Simulation summary

| Formula | System | Theory | Remark | Energy relative to the wurtzite film [meV per formula unit] |
|---|---|---|---|---|
| layered hexagonal phase of AlN with a scandium cation fraction of 50%, constrained to stay flat | -2% biaxial strain relative to the wurtzite phase's (0001) plane, one Al24Sc24N48 SQS cell | r2SCAN+rVV10 | not checked against measurements | 181.2 |